Calculated properties

PBEsol predicts that tetragonal NbAlPb2O6 [P4/mmm, No. 123] (-1% biaxial strain in the (001) plane) has an energy relative to the unstrained cell of 2.911 meV/atom and a mean in-plane stress, positive in tension of -3.902 GPa. PBE predicts that monoclinic Al12Sb3PAs8 [Cm, No. 8] (+1% biaxial strain in the (001) plane) has an energy relative to the unstrained cell of 1.735 meV/atom and a mean in-plane stress, positive in tension of 1.136 GPa.